First-principles data

At the r2SCAN+D4 level, ordered In₀.₄Al₀.₆As₀.₄Sb₀.₆ in R3m shows a ΔH_f of -0.29 eV per atom.

According to MACE-MPA-0 (machine-learned potential), ordered GeAl₀.₅Ga₁.₅O₄ in P1 has a ΔH_f of -1.98 eV per atom.